We ran PBE+D3(BJ) on a sheet of VS2 in P-3m1 (3 layers) and found that its energy of cleavage is 0.64 J m⁻². When a (100)-oriented orthorhombic ordered In₀.₈Ga₀.₂P₀.₄As₀.₆ surface in Imm2, orthorhombic (thickness t = 4.2 Å) is calculated with DFT (PBE), the mean distance to the closest neighbouring atom is 2.522 Å, the slab thickness d between the centres of the outermost atoms is 3.084 Å and the shortest interatomic contact is 2.437 Å.